Crystal	System	Method	Result
monoclinic hafnium dioxide	nearest-neighbor Ti_Hf–C_O pair, defect charge +4, O site with CN = 3, C1 point symmetry	DFT-r2SCAN	average distance between the defect C atom and 2 neighboring O atoms 1.314 Å; net μ_spin 0 Bohr magnetons
corundum (aluminium oxide)	nearest-neighbor Oᵢ–C_Al pair, defect charge -3, C1 point symmetry	PBEsol at r²SCAN's lattice	average distance between the defect C atom and 2 neighboring O atoms 1.263 Å; minimum O-C bond distance at the defect site 1.248 Å